HgSn2 in Fm-3m; DFT-PBEsol; density 8.636 g/cm³; mean distance to the nearest neighbour 3.013 Å; lattice constant a 6.958 Å; mean distance from the Hg site to its 8 nearest neighbours 3.013 Å
B2NAs in P3m1, No. 156, at a pressure of 2 GPa; rev-vdW-DF2; lattice constant a 2.739 Å; lattice constant c 19.53 Å; density 4.339 g/cm³; mean distance to the nearest neighbour 1.774 Å; mean distance from the As site to its first shell of neighbours 2.067 Å
Ta5N6 in P63/mcm, No. 193; DFT-PBE; density 13.33 g/cm³; mean distance to the nearest neighbour 2.156 Å; lattice constant a 5.217 Å; lattice constant c 10.45 Å; mean distance from the Ta site to its 6 nearest neighbours 2.174 Å [experimental value: a = 5.16, c = 10.27 Å (hexagonal, X-ray and neutron diffraction)]
Fe4Pd in Fmmm, No. 69; DFT-PBEsol; volume 12.0 Å³/atom
Cu3TaAs2I2 in Cmm2, No. 35, +0.75% (010) biaxial strain; DFT-HSE06; calculated smallest direct gap 1.571 eV
Cu2PdSn in F-43m, No. 216, in the Cu2NiSn lattice; DFT-PBEsol; density of states within about 0.2 eV of the Fermi level 0.284 states/eV per atom; mean Fermi velocity 11.32 10⁵ m/s
LiBiNb2O6 in P4/mmm, No. 123; DFT-PBE (remark: without LO-TO splitting); highest zone-center phonon 670 cm-1
ordered GeS0.25Se0.5Te0.25 in Pm, No. 6; DFT-HSE06; calculated smallest direct gap 1.189 eV